{"formula": "κ-Ga2O3", "sg": "Pna21", "xc": "DFT-r2SCAN", "electrons per atom (filled shells, Ga 4s)": 0.5, "band centre from the valence band top (filled shells, Ga 4s) [eV]": -5.67, "electrons per atom (filled shells, Ga 4p)": 0.7, "band centre from the valence band top (filled shells, Ga 4p) [eV]": -3.47, "electrons per atom (filled shells, O 2p)": 4.9, "band centre from the valence band top (filled shells, O 2p) [eV]": -2.41}
{"formula": "La2Pd3Al4Ge", "sg": "#115", "xc": "DFT-r2SCAN", "electrons per atom (filled shells, La 5d)": 2.1, "band centre from the Fermi level (filled shells, La 5d) [eV]": -2.26, "electrons per atom (filled shells, La 4f)": 0.2, "band centre from the Fermi level (filled shells, La 4f) [eV]": -1.83, "electrons per atom (filled shells, Pd 4d)": 9.3, "band centre from the Fermi level (filled shells, Pd 4d) [eV]": -3.59}
{"formula": "Ni6ZnSb", "sg": "#187", "xc": "DFT-r2SCAN", "electrons per atom (filled shells, Ni 3d)": 8.9, "band centre from the Fermi level (filled shells, Ni 3d) [eV]": -1.90, "electrons per atom (filled shells, Zn 3d)": 10, "band centre from the Fermi level (filled shells, Zn 3d) [eV]": -7.21, "electrons per atom (filled shells, Sb 5s)": 1.6, "band centre from the Fermi level (filled shells, Sb 5s) [eV]": -11.18}
{"formula": "AgRh5Se8", "sg": "#216", "xc": "DFT-r2SCAN", "electrons per atom (filled shells, Ag 4d)": 9.7, "band centre from the Fermi level (filled shells, Ag 4d) [eV]": -4.53, "electrons per atom (filled shells, Rh 4d)": 8.0, "band centre from the Fermi level (filled shells, Rh 4d) [eV]": -2.71, "electrons per atom (filled shells, Se 4p)": 4.3, "band centre from the Fermi level (filled shells, Se 4p) [eV]": -3.92}